Computed values

crystal & symmetry & case & functional & remark & VBM depth below vacuum [eV] & observed \\
\hline
monoclinic YLuCl$_{6}$ & C2 & nanosheet, 3L & HSE06@PBE & - & 9.19 & - \\
monoclinic PTeAsSe$_{2}$ & Cm & nanosheet, 2L & PBE+D3(BJ) & doubtful & 4.57 & - \\
rhombohedral Li$_{4}$AgCuSb$_{2}$(11$\bar{2}$0) & R3m & film thickness 9.2 Å & DFT (PBE) & - & 3.50 & - \\
HfSn$_{3}$Se$_{6}$S$_{2}$ & - & nanosheet & DFT (PBE) & - & 6.05 & - \\
Si & C2/m & (001) surface, 14.1 Å film, hydrogen-capped & revPBE & - & 4.73 & - \\
tetragonal disodium acetylide(1 1 0) & I4$_{1}$/acd & film thickness 9.5 Å & DFT (PBEsol) & - & 4.90 & - \\
SiO2 & I-4 & (110) surface, 18.8 Å film & DFT (PBEsol) & - & 8.11 & SiO2 (amorphous): ionisation energy 9.4 eV \\
ordered In$_{0.5}$Ga$_{0.5}$S & - & V$_{\mathrm{S}}^{0}$ center (next to 3 Ga) in a sheet, 36-atom supercell & DFT (PBE) & doubtful & 5.70 & - \\
h-scandium(III) nitride(11$\bar{2}$0) & - & film thickness 5.5 Å & DFT (PBE) & - & 3.22 & - \\
hexagonal magnesium monosulfide(10$\bar{1}$0) & P6$_{3}$mc & film thickness 3.5 Å & DFT (PBE) & - & 4.73 & - \\
rutile VO2 & P42/mnm & (001) surface, 4.2 Å film & r2SCAN meta-GGA & - & 5.33 & - \\
trigonal GaAlNP(11$\bar{2}$0) & P3m1 & film thickness 7.0 Å & DFT-LDA & - & 5.53 & - \\